Simulation summary

At the DFT-r2SCAN level, Al2ZnPdIr2Zr3 (Amm2) shows a plasma frequency of 3.45 eV, a rms Fermi velocity of 4.51 ×10⁵ m/s, a resistivity times mean free path of 20.2 ×10⁻¹⁶ Ω m², a lowest plasma frequency of 2.18 eV, a highest plasma frequency of 4.99 eV and a resistivity times mean free path along best axis of 10.5 ×10⁻¹⁶ Ω m².